When Sc2Ge2Te5 (P-3m1) (+2.4% biaxial strain in the (0001) plane) is calculated with GGA-PBE, the theoretical smallest direct gap is 0.687 eV.

When ordered Ca0.5Sr0.5TiO3 (Pmm2) ((001)-plane biaxial strain: -1.5%) is calculated with GGA-PBEsol (remark: doubtful), the mean electron mass is 0.69 electron masses.

When Pd2Au2In3Sn (Amm2) (+1.2% uniaxial strain along [001]) is calculated with MACE-MPA-0 (machine-learned potential), the volume is 20.5 Å³ per atom.

When a sheet of Pb2SSe is calculated with GGA-PBEsol (remark: doubtful), the theoretical band gap is 1.24 eV.

We ran GGA-PBE on TaTiRe2 (P2/m) (-1.5% biaxial strain in the (001) plane) and found that its lattice constant a is 2.741 Å, its lattice constant b is 4.313 Å, its lattice constant c is 5.328 Å, its density is 16.02 g/cm³, its mean distance to the nearest neighbour is 2.667 Å and its shortest distance from Ti to its first shell of neighbours is 2.658 Å.

We ran PET-OMAD-S+D3(BJ) (machine-learned potential) on Zn2BaAs2 (Pnma) (+1.5% axial strain in the [100] direction) and found that its energy relative to the unstrained cell is 0.737 meV/atom and its uniaxial stress, positive in tension is 0.674 GPa.

We ran r²SCAN on AuCoMg4Li2 (R-3m) (uniaxially strained by +2.4% along [0001], zero transverse strain) and found that its density of states within about 0.2 eV of the Fermi level is 0.507 states/eV per atom.

When ordered In0.5Al0.5N (P3m1) (-1.5% axial strain in the [0001] direction) is calculated with HSE06@PBE, the theoretical band gap is 2.20 eV. Experimentally, In0.5Al0.5N (alloy, wurtzite, P63mc) has an optical gap of 2.56 eV (film, sputtered on sapphire, degenerate n-type 10^20-10^21 cm-3, Burstein-Moss shifted).